K4SbNbO6 in P3, trigonal | DFT-PBE | frequency of the lowest Γ-point optical mode (negative values denote imaginary frequencies) 52.79 cm-1
Mg2ZrTiO6 in I4/m | DFT-PBEsol | frequency of the lowest Γ-point optical mode (negative values denote imaginary frequencies) -266.3 cm-1 | relative permittivity εr (electronic contribution, averaged over directions) 5.465 | n∞ (orientational average) 2.338 | birefringence n∥ − n⊥ relative to the optic axis 0.002
Pb2InN in Cmcm, orthorhombic | PET-MAD-S 1.6 (machine-learned potential) | frequency of the lowest Γ-point optical mode (negative values denote imaginary frequencies) -163.4 cm-1
NaCuSe in P4/nmm | PBE+D3(BJ)+U | frequency of the lowest Γ-point optical mode (negative values denote imaginary frequencies) 69.15 cm-1
Li2SO in P63mc, hexagonal | MACE-MPA-0 (machine-learned potential) | frequency of the lowest Γ-point optical mode (negative values denote imaginary frequencies) -79.74 cm-1
nickeline (NiAs) in P63/mmc, -2% biaxial strain in the (0001) plane | DFT-PBEsol | frequency of the lowest Γ-point optical mode (negative values denote imaginary frequencies) 141.0 cm-1
anduoite (RuAs2) | DFT-PBE | frequency of the lowest Γ-point optical mode (negative values denote imaginary frequencies) 125.1 cm-1
NaSnFBr2 in P4/mmm, tetragonal | PET-MAD-S 1.6 (machine-learned potential) | frequency of the lowest Γ-point optical mode (negative values denote imaginary frequencies) -98.64 cm-1
Sr8Sb4OH2 in I4/mmm, tetragonal | MACE-MPA-0 (machine-learned potential) | frequency of the lowest Γ-point optical mode (negative values denote imaginary frequencies) 31.89 cm-1
CaFe2Te4 in Imma, orthorhombic | MACE-MPA-0 (machine-learned potential) (remark: doubtful: it relaxed to a cell whose proportions differ from the given one's by over 8%) | frequency of the lowest Γ-point optical mode (negative values denote imaginary frequencies) 37.47 cm-1
HfCrN2 in P-6, hexagonal | SevenNet-l3i5 (machine-learned potential) | frequency of the lowest Γ-point optical mode (negative values denote imaginary frequencies) 101.4 cm-1
Li2TaNbO6 in Pmm2, orthorhombic | DFT-PBEsol | frequency of the lowest Γ-point optical mode (negative values denote imaginary frequencies) 75.27 cm-1 | relative permittivity εr (electronic contribution, averaged over directions) 4.692 | n∞ (orientational average) 2.166
GaAlP2 in R3m, +1.2% shear strain between [0001] and [1-100] | DFT-PBEsol | frequency of the lowest Γ-point optical mode (negative values denote imaginary frequencies) 77.61 cm-1
SnSe2, 2D form, strained +1.5% along both in-plane axes | MACE-MPA-0 (machine-learned potential) | frequency of the lowest Γ-point optical mode (negative values denote imaginary frequencies) 111.0 cm-1
CaPb2Zr3O9 in Amm2, orthorhombic | MACE-MPA-0 (machine-learned potential) | frequency of the lowest Γ-point optical mode (negative values denote imaginary frequencies) -56.83 cm-1
La4PdZnO8 in C2/m, monoclinic | MACE-MPA-0 (machine-learned potential) | frequency of the lowest Γ-point optical mode (negative values denote imaginary frequencies) -157.5 cm-1